Task: estimate the DFT-LDA result for NiPt in R-3m.
Answer: magnetization M 0.48 μB per atom
Measurements on NiPt (disordered, Fm-3m) find a saturation moment per atom of 0.25 μB (disordered, vibrating sample magnetometer).